crystal, symmetry, theory, enthalpy of formation [eV atom⁻¹]
tetragonal PdCo3La4Ge4N4, "I-42m, tetragonal", r2SCAN, -1.0